DFT results

ordered Si0.5Ge0.5 in F-43m, knocked-on silicon atom, struck atom bonded to 4 Ge, 20.6 eV transferred, single event, 144 atoms per cell, 0 K, initial momentum ~3° off [110] and 38° off the direction to a bonded atom, Si lying 3.9 Å downrange at a lateral offset of 0.2 Å; r²SCAN molecular dynamics; PKA displacement at t = 415.71 fs 6.81 Å; PKA displacement at t = 619.42 fs 7.04 Å; PKA displacement at t = 932.42 fs 7.26 Å
SiC in P63mc, recoiling C atom, 4H polytype, on one of the polytype's inequivalent sites, bonded to 4 Si, 192-atom cell at 0 K, kicked about 3° off [11-20], 36° from pointing at a bonded neighbour, on a line that passes 0.2 Å from the C atom 3.1 Å ahead, one trajectory after a recoil of 20.6 eV; r²SCAN molecular dynamics; PKA displacement at t = 271.43 fs 2.39 Å
Si in Fd-3m, recoiling Si atom, bonded to 4 Si, 144-atom cell at 0 K, kicked along [-0.49 -1 -0.87], 56° from pointing at a bonded neighbour, on a line that passes 1.4 Å from the Si atom 3.6 Å ahead, one trajectory after a recoil of 18.8 eV; r²SCAN molecular dynamics; PKA displacement at t = 3.99 fs 0.45 Å; PKA displacement at t = 5 fs 0.56 Å; PKA displacement at t = 8.14 fs 0.90 Å; PKA displacement at t = 11.4 fs 1.23 Å; PKA displacement at t = 17.07 fs 1.79 Å; PKA displacement at t = 24.42 fs 2.45 Å